Task: estimate the PBE result for Ni3SiC (space group Cmcm).
Answer: magnetic moment 0.00 μB/atom

Q: What does LDA give for Co6TiSiGe5 (space group P6mm) (at 5 GPa)?
A: The magnetic moment is 0.00 μB/atom.

Q: What does PBEsol give for La2FeAlO6 (space group Fm-3m) (at 3 GPa) (remark: doubtful: the cells may be in different spin or electronic states, so their differences needn't come from the stated change)?
A: The magnetic moment is 0.33 μB/atom.

Q: What does PBEsol give for Mn2CoNi (space group Pmmm)?
A: The magnetic moment is 0.00 μB/atom.

Task: estimate the PBEsol result for intermetallic CoFe (space group Pm-3m).
Answer: magnetic moment 2.21 μB/atom
In the lab, it shows a saturation moment per atom of 2.35 μB (CsCl type (B2), atomically ordered).

Task: estimate the r²SCAN result for intermetallic Mn2Co3Ni3 (space group Pmm2) (+6.75% shear strain between [100] and [001]).
Answer: magnetic moment 1.71 μB/atom

Task: estimate the PBE result for Li3VNi3O8 (space group R-3m).
Answer: magnetic moment 0.27 μB/atom

Q: What does PBEsol give for lithium nickel iron oxide (Li2NiFeO4) (space group I-4m2)?
A: The magnetic moment is 0.45 μB/atom.

Q: What does PBE+U give for potassium niobium vanadium oxide (K2NbVO6) (space group P4/mmm)?
A: The magnetic moment is 0.00 μB/atom.

Q: What does LDA give for cesium manganese bromide (Cs3MnBr5) (space group I4/mcm)?
A: The magnetic moment is 0.56 μB/atom.

Q: What does PBEsol give for MnSeO4 (space group Cmcm) (spins ferromagnetic)?
A: The magnetic moment is 0.83 μB/atom.

Q: What does AM05 give for chromium tantalum oxide (CrTaO4) (space group Pmn2_1)?
A: The magnetic moment is 0.50 μB/atom.

Task: estimate the PBE result for intermetallic CoAl (space group P-6m2).
Answer: magnetic moment 0.33 μB/atom

Q: What does PBE give for intermetallic NiPd (space group P6_3/mmc)?
A: The magnetic moment is 0.52 μB/atom.

Task: estimate the HSEsol result for manganese telluride (MnTe) (space group Cmc2_1) (+1.5% uniaxial strain along [010]).
Answer: magnetic moment 0.00 μB/atom

Task: estimate the PBEsol result for manganese tin phosphide (Mn3SnP) (space group R-3m).
Answer: magnetic moment 0.00 μB/atom

Q: What does revPBE give for antiperovskite Gd3AlC (+0.5% biaxial strain in the (001) plane)?
A: The magnetic moment is 4.27 μB/atom.

Q: What does LDA (VWN) give for WVS2Se2 (space group P-6m2)?
A: The magnetic moment is 0.09 μB/atom.

Task: estimate the r²SCAN result for titanium chromium aluminum nitride (Ti4CrAlN2) (space group P-6m2) (-0.5% uniaxial strain along [0001]).
Answer: magnetic moment 0.35 μB/atom

Task: estimate the PBEsol result for intermetallic FePtNi (space group I4mm) (on the lattice of FeCoNi).
Answer: magnetic moment 1.24 μB/atom

Task: estimate the LAK result for strontium iron bismuth oxide (Sr2FeBiO6) (space group Fm-3m) (remark: not the ground state).
Answer: magnetic moment 0.50 μB/atom

Q: What does rVV10 give for tin vanadium telluride (Sn2V2Te5) (space group P-3m1) (on the lattice of Ge2V2Te5)?
A: The magnetic moment is 0.47 μB/atom.

Task: estimate the RPBE result for intermetallic Fe7Co4Ni3 (space group P4/mmm).
Answer: magnetic moment 2.00 μB/atom

Task: estimate the PBE result for cadmium manganese oxide (CdMnO2) (space group C2/m) (+0.8% uniaxial strain along [100]).
Answer: magnetic moment 0.00 μB/atom